Computed values

When the gas-phase reaction Mo(OiPr)6 + NH3 → Mo(NH2)(OiPr)5 + iPrOH is calculated with ωB97M(2)//PBE0-D3(BJ) (remark: not checked against measurements; the barrier from the reactants' complex may be much higher), the activation enthalpy at 298 K (one step, from separated reactants) is 92.1 kJ/mol.